Calculated properties

otherwise H-terminated Si(110), loss peak (mostly the symmetric Si-H stretch of SiH3 bonded to Si) in the infrared difference spectrum (after less before, reacting groups only, field normal to the surface, 20 cm-1 line width) of the step Si2H5* → SiH* + SiH4(g) (at two bonded surface atoms (Si-Si2H5 and Si-H)), 1.3 nm² cell
functional: r2SCAN+rVV10
remark: the product may have lower forms
wave number (harmonic): 2210 cm^-1